[rev-vdW-DF2] monoclinic YSc₄In₂N₇ (C2/m, #12): computed widest gap near the Fermi level = 0.869 eV, computed gap between filled and empty levels = 0.869 eV
[HISS] monoclinic LaYSiO₅ (Pc, #7), In atom occupying a Si lattice site (In_Si) (site 1 of 2), 1 in 4 (remark: doubtful): computed widest gap near the Fermi level = 3.133 eV
[HSE06 hybrid DFT] triclinic Sn₂Pb₁₉S₁₅Se₆ (P1, #1), close pair: computed widest gap near the Fermi level = 0.531 eV, computed gap between filled and empty levels = 0.531 eV
[HSE06 hybrid DFT] In3Ga2Al3As8 (Cm), neutral Ga-on-In antisite (site 3 of 3), 48-atom cell: computed widest gap near the Fermi level = 1.057 eV, computed gap between filled and empty levels = 1.057 eV
[DFT-LDA] CsLiCd3O4 (Cm): computed widest gap near the Fermi level = 0.927 eV, computed gap between filled and empty levels = 0.927 eV
[EV93] monoclinic MgZnSSe (Pm, #6), Br atom occupying a Se lattice site (Br_Se) (site 3 of 4), 12.5% Br: computed widest gap near the Fermi level = 2.504 eV, computed gap between filled and empty levels = 0.000 eV
[DFT-LDA] Cu2ZnSiSe2Te2 (C2), As substituting for Te, 1 in 12: computed widest gap near the Fermi level = 0.287 eV, computed gap between filled and empty levels = 0.000 eV
[B3PW91] MoO₃-II: computed widest gap near the Fermi level = 3.621 eV, computed gap between filled and empty levels = 3.621 eV [measured: MoO3 (α, orthorhombic): band gap 3.0 eV (bulk, approximate value)]
[PBE0-1/3] monoclinic In₄Al₃AsSb₆ (Cm, #8): computed widest gap near the Fermi level = 2.181 eV, computed gap between filled and empty levels = 2.181 eV
[PBEsol+D3] monoclinic Ga₄Al₂PAs₅ (Pm, #6): computed widest gap near the Fermi level = 1.147 eV, computed gap between filled and empty levels = 1.147 eV
[DD-RSH-CAM] monoclinic KH₃Cu₂P₂O₈F₂ (C2/m, #12) (remark: doubtful): computed widest gap near the Fermi level = 8.199 eV
[HSE12s] hexagonal ZnTe (P6₄22, #181), Pb atom occupying a Zn lattice site (Pb_Zn), 1 in 12: computed widest gap near the Fermi level = 1.143 eV, computed gap between filled and empty levels = 1.143 eV [measured: undoped ZnTe (phase not stated): band gap 2.26 eV (300 K, direct; zincblende and wurtzite not distinguished)]